DFT results

| Formula | Symmetry | Theory | Computed electronic band gap [eV] |
|---|---|---|---|
| ClLaTe | P4/nmm, no. 129 | an optimally tuned hybrid with spin-orbit coupling | 1.19 |